First-principles data

When the reaction [CH3][N]1[Si]2[N]([CH3])[C]12[CH3]* → cyclo[C(CH3)(NCH3)N(CH3)Si]* on Ni/Si-terminated NiSi(010) (axes b < a < c) is calculated with r2SCAN+rVV10//rev-vdW-DF2 (remark: the same calculation in rev-vdW-DF2 missed its lab check; further bonds break past the saddle), the E$_a$ from the adsorbed reactant is 0.33 eV. We ran RPBE//rev-vdW-DF2 on the reaction HfCp2(NH)Cl2* → Hf(HCl)Cp2NCl* on Hf/N-terminated HfN(100) (remark: the path's real top is probably higher; probably too high; only an estimate, as no saddle converged) and found that its E$_a$ from the adsorbed reactant is 3.31 eV. We ran rev-vdW-DF2 on dissociation of adsorbed Ir(CH$_3$C(O)CHC(CH$_2$)O) into Ir* and CH$_3$C(O)CHC(CH$_2$)O* on Ir(100) (remark: this method missed its lab check; the barrier may be too low, as DFT didn't follow the whole path) and found that its E$_a$ from the adsorbed reactant is 0.71 eV. When the reaction Ru(dmpd)2* → Ru(CH3C(CH)CHC(CH2)CH3)(dmpd)* + H* on Ru(0001) precovered with 10.1 H per nm² (1.59 nm² cell, dmpd: 2,4-dimethylpentadienyl) is calculated with RPBE//rev-vdW-DF2 (remark: the search may have missed a lower arrangement of the layer; the reactant is unbound in this method, so this means little), the E$_a$ from the adsorbed reactant is 0.47 eV. We ran r2SCAN+rVV10//rev-vdW-DF2 on the reaction Cu(P(CH3)3)(acac)* → Cu(CH3C(O)CHC(CH2)O)(P(CH3)3)* + H* on Al/Cu-terminated η2-CuAl(001) (axes b < c < a) (acac: acetylacetonate) (remark: the same calculation in rev-vdW-DF2 missed its lab check) and found that its E$_a$ from the adsorbed reactant is 0.73 eV and its transition-state energy relative to the gas-phase reactant is -2.88 eV. We ran optB88-vdW//rev-vdW-DF2 on CH$_3$CHCH$_2$_ads → CH$_3$CHCH_ads + H_ads on aluminum-terminated Ni$_2$Al$_3$(10$\bar{1}$1) (remark: the same calculation in rev-vdW-DF2 missed its lab check) and found that its E$_a$ from the adsorbed reactant is 1.29 eV and its transition-state energy relative to the gas-phase reactant is -0.35 eV. We ran RPBE//rev-vdW-DF2 on the reaction Zr(N(CH3)2)3(Cp)* → Zr(cyclo[CCHCHCHCH])(N(CH3)2)3* + H* on Si-terminated ZrSi2(021) (axes c < a < b) (remark: the reactant is unbound in this method, so this means little) and found that its E$_a$ from the adsorbed reactant is 1.09 eV. We ran optB88-vdW//rev-vdW-DF2 on the reaction SiH3N(CH3)2* → SiH2N(CH3)2* + H* on Si-terminated tetragonal MoSi2(112) precovered with 3.6 (Cp) per nm² (1.65 nm² cell) (remark: the same calculation in rev-vdW-DF2 missed its lab check on clean surfaces' barriers; the layer rearranges into a higher form than its reference, and a lower one may exist; the search may have missed a lower arrangement of the layer) and found that its E$_a$ from the adsorbed reactant is 1.23 eV and its transition-state energy relative to the gas-phase reactant is 0.68 eV. We ran rev-vdW-DF2 on the reaction AlH(N(CH3)2)2* → Al(N(CH3)2)2* + H* on Al-terminated D023-ZrAl3(110) (remark: this method missed its lab check) and found that its E$_a$ from the adsorbed reactant is 0.38 eV and its transition-state energy relative to the gas-phase reactant is -2.66 eV. When SiCl$_2$I_ads → SiClI_ads + Cl_ads on silicon-terminated Mo$_5$Si$_3$(110) is calculated with optB88-vdW//rev-vdW-DF2 (remark: the same calculation in rev-vdW-DF2 missed its lab check; further bonds break past the saddle), the E$_a$ from the adsorbed reactant is 0.15 eV. We ran rev-vdW-DF2 on the reaction CH* → C* + H* on Si-terminated tetragonal WSi2(112) precovered with 12.1 O per nm² (1.24 nm² cell) (remark: this method missed its lab check on clean surfaces' barriers; the surface itself rearranges; the layer rearranges into a higher form than its reference, and a lower one may exist; may include a further rebuilding of the surface) and found that its E$_a$ from the adsorbed reactant is 0.90 eV, its reverse activation barrier from the separately adsorbed products is 0.21 eV and its transition-state energy relative to that on the clean surface, both referenced to the gas phase is -0.12 eV. When the reaction Rh(C2H4)2(acac)* → Rh(C2H4)2* + acac* on Rh(211) precovered with 7.9 O per nm² (1.78 nm² cell, acac: acetylacetonate) is calculated with RPBE//rev-vdW-DF2 (remark: the surface itself rearranges; the barrier may be too high, as the path starts above the reactants' lowest state; the saddle has no imaginary mode on a rigid slab; the layer rearranges into a higher form than its reference, and a lower one may exist; DFT didn't follow the whole path; the reactant is unbound in this method, so this means little), the E$_a$ from the adsorbed reactant is 2.56 eV. We ran RPBE//rev-vdW-DF2 on CH$_3$CH(CH$_3$)O* → CH$_3$C(CH$_3$)O* + H* on the Si/Ti-terminated C54-TiSi$_2$(131) surface (lattice parameters a < b < c) and found that its E$_a$ from the adsorbed reactant is 1.25 eV. We ran rev-vdW-DF2 on Al(CH$_3$)$_2$Cl* dissociation to Al(CH$_3$)$_2$* + Cl* on the (100) face of Al-terminated RuAl carrying 2.5 acetylacetonate per nm² (1.61 nm² cell, acac: acetylacetonate) (remark: this method missed its lab check on clean surfaces' barriers; the saddle has no imaginary mode on a rigid slab) and found that its E$_a$ from the adsorbed reactant is 1.07 eV. We ran rev-vdW-DF2 on H$_2$(ads) → 2 H(ads) on Mo(321) covered with 9.0 CO nm⁻² (1.11 nm² cell) (remark: this method missed its lab check on clean surfaces' barriers; the layer has a lower arrangement that the search missed; the search may have missed a lower arrangement of the layer) and found that its E$_a$ from the adsorbed reactant is 0.20 eV, its transition-state energy relative to the gas-phase reactant is -0.07 eV and its transition-state energy relative to that on the clean surface, both referenced to the gas phase is 0.34 eV. When the reaction SiH2I2* → SiHI2* + H* on Co/Si-terminated CoSi(100) precovered with 2.6 acac per nm² (1.56 nm² cell, acac: acetylacetonate) is calculated with optB88-vdW//rev-vdW-DF2 (remark: the same calculation in rev-vdW-DF2 missed its lab check on clean surfaces' barriers; it may split as it lands), the E$_a$ from the adsorbed reactant is 0.21 eV. When the elementary step SiH$_3$N(CH$_3$)$_2$* → SiH$_2$N(CH$_3$)$_2$* + H* on the Si termination of Mo$_3$Si(110) at 16.3 nm⁻² O precoverage (1.35 nm² cell) is calculated with optB88-vdW//rev-vdW-DF2 (remark: the same calculation in rev-vdW-DF2 missed its lab check on clean surfaces' barriers; the surface itself rearranges; the layer rearranges into a lower form than its reference; it may split as it lands; counts from the reactant's rearranged layer; the top may be too high, as its layer is in a higher form than the reactant's; the search may have missed a lower arrangement of the layer; may include a further rebuilding of the surface), the E$_a$ from the adsorbed reactant is 1.21 eV. We ran optB88-vdW//rev-vdW-DF2 on the reaction Hf(N(CH3)2)3(Cp)* → Hf(N(CH3)2)2(Cp)* + N(CH3)2* on Si-terminated HfSi(210) (axes b < c < a) (remark: the same calculation in rev-vdW-DF2 missed its lab check; DFT didn't follow the whole path) and found that its E$_a$ from the adsorbed reactant is 0.37 eV and its transition-state energy relative to the gas-phase reactant is -1.39 eV. We ran rev-vdW-DF2 on the reaction Al(CH3)2* → Al(CH3)* + CH3* on Al/Cu-terminated θ-CuAl2(101) (remark: this method missed its lab check) and found that its E$_a$ from the adsorbed reactant is 0.50 eV. We ran r2SCAN+rVV10//rev-vdW-DF2 on the reaction SiH2N(C(CH3)(NCH3))(CH3)* → Me-amd* + SiH2* on Co/Si-terminated CoSi2(110) (Me-amd: N,N'-dimethylacetamidinate) (remark: the same calculation in rev-vdW-DF2 missed its lab check) and found that its E$_a$ from the adsorbed reactant is 0.50 eV. When the reaction Ni(CH$_2$CHCH$_2$)$_2$* → Ni(CH$_2$CHCH$_2$)(CH$_2$CHCH)* + H* on Ni-terminated δ-Ni$_2$Si(100) (axes b < a < c) precovered with 4.8 I per nm² (1.05 nm² cell) is calculated with RPBE//rev-vdW-DF2 (remark: close to its periodic image, so may depend on the cell's size; the reactant is unbound in this method, so this means little), the E$_a$ from the adsorbed reactant is 1.17 eV. We ran RPBE//rev-vdW-DF2 on the reaction Ta(NH2)(Cp)* → TaCp(NH)* + H* on N-terminated ε-TaN(10-11) (remark: the barrier may be too low, as DFT didn't follow the whole path) and found that its E$_a$ from the adsorbed reactant is 0.47 eV. We ran r2SCAN+rVV10//rev-vdW-DF2 on Cl–H bond cleavage in HCl* on Si-terminated NbSi$_2$(10$\bar{1}$2) precovered to 13.7 F per nm² (1.53 nm² cell) (remark: the same calculation in rev-vdW-DF2 missed its lab check on clean surfaces' barriers; the surface itself rearranges; the layer rearranges into a higher form than its reference, and a lower one may exist; may include a further rebuilding of the surface) and found that its E$_a$ from the adsorbed reactant is 0.37 eV and its reverse activation barrier from the separately adsorbed products is 1.61 eV. When the reaction Ni(iPr-dad)2* → Ni(CH3CH(CH3)NCHCHNC(CH3)CH3)(iPr-dad)* + H* on Al/Ni-terminated NiAl(110) precovered with 0.6 iPr-dad per nm² (1.64 nm² cell, iPr-dad: 1,4-diisopropyl-1,4-diazabutadiene) is calculated with optB88-vdW//rev-vdW-DF2 (remark: the same calculation in rev-vdW-DF2 missed its lab check on clean surfaces' barriers), the E$_a$ from the adsorbed reactant is 0.83 eV and the transition-state energy relative to that on the clean surface, both referenced to the gas phase is 0.03 eV.